We ran r²SCAN+rVV10 on monoclinic K2AcBiTe4 (P2/m, No. 10) and found that its average electron effective mass is 0.29 m_e.
When tetragonal NaAg2InF8 (I422, No. 97) is calculated with DFT (r2SCAN), the average electron effective mass is 36.00 m_e.